First-principles data

At the MACE-MPA-0 (machine-learned potential) level, Ge6Ni6Ti (P6/mmm) shows an elastic stiffness coefficient c44 of 68.72 GPa, a ν_VRH of 0.297, a longitudinal sound velocity v_l (polycrystalline) of 5.708 km s⁻¹, a shear sound speed (polycrystalline) of 3.068 km s⁻¹ and a Debye temperature derived from elastic moduli of 429.1 K.